{"formula": "CoPdRh6", "sg": "P4/mmm, no. 123", "xc": "DFT-r2SCAN", "remark": "doubtful", "formation energy per atom [eV per atom]": 0.1}
{"formula": "ordered Cd2SnSe0.5Te2.5", "sg": "P3m1, no. 156", "xc": "DFT-r2SCAN", "remark": "doubtful: it includes the strain energy of another functional's geometry", "formation energy per atom [eV per atom]": -0.4}
{"formula": "ordered Ga2.5Al0.5NAs2", "sg": "Cm, no. 8", "xc": "PET-OMAD-S (machine-learned potential)", "formation energy per atom [eV per atom]": -0.2}
{"formula": "HfZr4C4As", "sg": "I4/mmm", "xc": "SevenNet-l3i5 (machine-learned potential)", "formation energy per atom [eV per atom]": -0.7}
{"formula": "Li3Ge", "sg": "Fm-3m", "xc": "GAM", "formation energy per atom [eV per atom]": -0.1}
{"formula": "Ga2RhV5", "sg": "P-4m2, no. 115", "xc": "MACE-MPA-0 (machine-learned potential)", "formation energy per atom [eV per atom]": -0.3}
{"formula": "Br2IK", "sg": "R-3m, no. 166", "xc": "PET-OMat-S (machine-learned potential)", "formation energy per atom [eV per atom]": -1.1}
{"formula": "Mo5Ta2Ti", "sg": "I4/mmm, no. 139", "xc": "DFT-r2SCAN", "formation energy per atom [eV per atom]": -0.1}
{"formula": "ordered LiAl0.25Ga0.75O2", "sg": "P1, no. 1", "xc": "DFT-PBEsol", "formation energy per atom [eV per atom]": -2.3}
{"formula": "Nb3Pt2W3", "sg": "Pmm2, no. 25", "xc": "TM", "formation energy per atom [eV per atom]": -0.2}
{"formula": "In2OSi", "sg": "I-42d, no. 122", "xc": "DFT (LDA)", "remark": "doubtful: it includes the strain energy of another functional's geometry", "formation energy per atom [eV per atom]": -0.5}
{"formula": "Ag2Li2MoO4", "sg": "C2/m, no. 12", "xc": "optB88-vdW", "remark": "doubtful: it includes the strain energy of another functional's geometry", "formation energy per atom [eV per atom]": -1.6}
{"formula": "ScHf3C2S2", "sg": "P3m1", "xc": "WC", "remark": "doubtful: it includes the strain energy of another functional's geometry", "formation energy per atom [eV per atom]": -1.4}
{"formula": "Ag2Au6InSb", "sg": "C2", "xc": "DFT-r2SCAN", "formation energy per atom [eV per atom]": 0.0}
{"formula": "ClPSe", "sg": "P21/m, no. 11", "xc": "vdW-DF2", "formation energy per atom [eV per atom]": -0.3}
{"formula": "MoAs (molybdenum monoarsenide)", "sg": "P63/mmc, no. 194", "xc": "DFT-r2SCAN", "formation energy per atom [eV per atom]": -0.2}